Simulation summary

r²SCAN run on Si3N4 (P63/m), cleavage through a sheet of interstitial H in the (10-10) plane, β-Si3N4-type structure, 4.53 H per nm² or 1 per primitive cell of the plane, neutral cell, cut between atomic planes 1.24 Å apart, with Si outermost on both sides (remark: not checked against measurements) finished: change in the rigid work of separation per H atom (from the pure crystal's) = -2.04 eV, peak traction (in rigid separation) = 50.9 GPa, relative change in the peak traction (from the pure crystal's) = -9.9 %